Compound  Symmetry  Functional  Mixing energy relative to Ba2ZnAsSb and Ba2ZnAsBi in the P21/m structure [meV per atom]
As2Ba4BiSbZn2  Pm  PBEsol  0.783